According to PET-MAD-S 1.6 (machine-learned potential), ordered CdSn$_{0.5}$Si$_{0.5}$As$_{2}$ (No. 121) (remark: without LO-TO splitting) has a highest zone-center phonon of 378 cm-1.
According to PET-OMat-S (machine-learned potential), ScGaB$_{2}$O$_{6}$ (No. 148) has a volume of 9.6 Å³/atom.
At the DD-PBE0 level, CClN (No. 107) (at 1.5 GPa) shows a calculated band gap of 8.95 eV.
At the PBEsol level, WCo$_{2}$ (No. 12) shows a formation energy of 0.00 eV/atom.
At the HSE06 level, Fe$_{4}$CoMn$_{3}$ (No. 123) shows a magnetic moment of 3.27 μB/atom.
According to MACE-MPA-0 (machine-learned potential), CoPt$_{2}$AgAl$_{4}$ (No. 47) has a bulk modulus of 168 GPa.
At the r2SCAN-L level, Ga6O (R-3m) shows a calculated band gap of 0.00 eV.
At the PET-OMAD-S (machine-learned potential) level, LaYNi$_{2}$Ge$_{4}$ (No. 38) (+1.5% biaxial strain parallel to (001), zero out-of-plane strain) shows an energy relative to the unstrained cell of 4.862 meV/atom and a mean in-plane stress, positive in tension of 2.828 GPa.
At the LDA level, Ba$_{3}$Al$_{2}$O$_{6}$ (No. 139) shows a calculated smallest direct gap of 1.389 eV.
According to B3LYP, Ag$_{3}$SO$_{4}$F (No. 215) has a calculated band gap of 2.89 eV.
According to LDA (VWN), Hf$_{4}$TaC$_{5}$ (No. 87) has a density of states within about 0.2 eV of the Fermi level of 0.191 states/eV per atom.
According to HISS, C$_{3}$S$_{8}$ (No. 2) (at 4.5 GPa) has a calculated smallest direct gap of 2.721 eV.
According to r2SCAN+SOC, FePt$_{2}$Ni (No. 123) (+6.75% [110]/[001] shear strain) has a density of states within about 0.2 eV of the Fermi level of 0.593 states/eV per atom, a largest spin moment on one atom of 3.421 μB and a largest orbital moment on one atom, in size of 0.083 μB.
At the SCAN level, ScIr$_{2}$Cd (No. 225) shows a formation energy of -0.40 eV/atom.
According to r2SCAN, Ti3Pt3GeSi2 (Imm2) has a formation energy of -1.04 eV/atom.
According to PET-OMAD-S (machine-learned potential), BeHgGe2As4 (P1) has a formation energy of -0.03 eV/atom.
At the PET-OMat-S (machine-learned potential) level, NaGaSb (No. 12) (remark: without LO-TO splitting) shows a highest zone-center phonon of 210 cm-1.
According to PBEsol, CrCo2CuN (P4/mmm) has a magnetic moment of 0.75 μB/atom.
At the LDA level, CsAlS$_{2}$ (No. 15) (uniaxial [010] strain of -0.75%) shows an electron effective mass of 0.31 m_e.
At the PBEsol level, ZrAlNi6 (P4/mmm) (remark: without LO-TO splitting) shows a highest zone-center phonon of 329 cm-1.
According to r2SCAN, Lu$_{2}$AsBi (No. 129) has a volume of 30.1 Å³/atom.
According to HSE06, Sr$_{2}$SiO$_{4}$ (No. 139) has a calculated smallest direct gap of 6.261 eV.
According to PET-OMat-S (machine-learned potential), Pt$_{3}$Au$_{7}$ (No. 38) has a volume of 17.2 Å³/atom.
At the SevenNet-0 (machine-learned potential) level, FeCuGa2 (P4/mmm) (+2.4% uniaxial strain along [001], other dimensions held) shows an energy relative to the unstrained cell of 2.894 meV/atom and a uniaxial stress, positive in tension of 2.877 GPa.